Computed values

According to QSGW, trigonal Ba1 Bi2 Sr2 [P-3m1] has a theoretical band gap of 1.14 eV.
According to HISS, hexagonal Al3 Co1 Ni2 Zr3 [P-62m] has a N(E) within ~0.4 eV of EF of 0.414 states/eV per atom.
At the r2SCAN+D3(BJ)-ATM level, triclinic Au1 Ba2 N2 [P-1] shows a N(E) within ~0.4 eV of EF of 0.501 states/eV per atom.
According to PBEsol, hexagonal Ba1 Hf3 N4 [P6₃/mmc] has a N(E) within ~0.4 eV of EF of 0.257 states/eV per atom.
According to r2SCAN, the trigonal Co3 Fe1(10-10) surface [P-3m1] (4.2 Å thick layer) has an E_vac − EF of 4.87 eV.
According to LDA, the In_Hf defect (next to 3 Se and 3 Te) in trigonal Hf2 Se4 Sn1 Te2 [P3m1] (substituted fraction x = 1/8) has a N(E) within ~0.4 eV of EF of 0.238 states/eV per atom.
According to r2SCAN+D3(BJ), trigonal ordered PtSe₁.₄Te₀.₆ [P3m1] has a N(E) within ~0.4 eV of EF of 0.298 states/eV per atom.
At the HSE06 level, a film with its surfaces parallel to the (10-10) planes of Ca3 Ga3 Ge2 Mn1 (≈12-Å-thick layer with the outermost Ca substituted by Sr, indices in the ordered crystal's lattice basis) shows an E_vac − EF of 2.39 eV.